Compound	Space group	Case	Method	Remark	Result
HgCdSeTe	R3m	-	SevenNet-l3i5+D3(BJ) (machine-learned potential)	without LO-TO splitting	highest Γ-point phonon frequency 168 cm^-1
SnLiNaO3	C2	-	GGA-PBEsol	-	cell volume per atom 13 Å³/atom
Al5As2Sb3	R3m	on the lattice of Ga5As2Sb3	GGA-PBEsol	without LO-TO splitting	highest Γ-point phonon frequency 369 cm^-1
ZrPt8	I4/mmm	on the lattice of WPt8	r²SCAN	-	density of states within about 0.2 eV of the Fermi energy 0.847 states/eV per atom